Computed values

We ran r2SCAN on HSE06 geometries on the Fe_i-H_i associate in diamond cubic silicon (charge 0, spin 3/2, about Cs symmetry, nucleus: Si with 4 Si at 2.34 to 2.42 Å and 1 Fe at 2.49 Å, 2.49 Å from the atom with the most spin) and found that its Voronoi spin population of the atom is 0.038 electrons.

When the Ge_Si-F_i associate in α-quartz silica (charge 0, spin 1/2, about C1 symmetry, nucleus: F with 1 Ge at 1.82 Å and 1 O at 2.02 Å, part of the defect, 2.02 Å from the atom with the most spin) is calculated with r2SCAN on HSE06 geometries (remark: HSE06, which gave the structure, may spread the hole too far), the Voronoi spin population of the atom is 0.243 electrons.

When F on O's site next to a vacancy of O in monoclinic HfO2 (space group P21/c) (charge 0, spin 1/2, on the O site with 4 Hf at a mean 2.20 Å and the O site with 3 Hf at a mean 2.08 Å, about C1 symmetry, nucleus: F with 3 Hf at 2.13 to 2.26 Å, part of the defect, 2.21 Å from the atom with the most spin) is calculated with r2SCAN on HSE06 geometries, the Voronoi spin population of the atom is 0.047 electrons.

We ran r2SCAN on HSE06 geometries on interstitial Pt in β-Si3N4 (space group P63/m) (charge +1, spin 1/2, about Ci symmetry, nucleus: Si with 4 N at 1.73 to 1.78 Å, 3.45 Å from the atom with the most spin, mean of 4 alike) and found that its Voronoi spin population of the atom is 0.003 electrons.